Computed values

According to PET-OMat-S (machine-learned potential), Li10SiP2Se12 (P42mc, No. 105) (under uniaxial strain of +1% in the [100] direction, other dimensions fixed) has a strain-induced change in total energy of 0.247 meV atom⁻¹ and a longitudinal stress in uniaxial tension (+) or compression (−) of 0.346 GPa.